Calculated properties

| Compound | Symmetry | System | Functional | Remark | Principal ¹¹B hyperfine coupling constant of smallest magnitude [MHz] | Boron-11 HFC principal value (second largest in magnitude) [MHz] | Largest-magnitude principal value of A(¹¹B) [MHz] | Core-polarization contribution to the ¹¹B isotropic hyperfine coupling constant [MHz] |
|---|---|---|---|---|---|---|---|---|
| h-boron nitride | - | (Al(B)–Al(B)) defect complex, at the measured lattice, charge +1, spin 1/2, about C2 symmetry, nucleus: B with 3 N at 1.41 to 1.43 Å, 1.41 Å from the atom with the most spin | HSE | in a test radical the isotropic part was over 25% off the all-electron value | -17.0 | -25.5 | -28.6 | 2.00 |
| aluminum nitride | - | (B(Al)–Mg(Al)) defect complex, charge +1, spin 1, about Cs symmetry, nucleus: B with 3 N at 1.48 to 1.53 Å, part of the defect, 2.76 Å from the atom with the most spin | HSE | in a test radical the isotropic part was over 25% off the all-electron value | 0.04 | -0.39 | 0.68 | 0.41 |
| α-quartz SiO2 | P3221 | B on Si's site next to interstitial Na, charge +1, spin 1/2, about C1 symmetry, nucleus: B with 3 O at 1.35 to 1.39 Å, part of the defect, 2.57 Å from the atom with the most spin | HSE | not fully relaxed; in a test radical the isotropic part was over 25% off the all-electron value | -1.25 | -1.75 | 1.90 | 0.10 |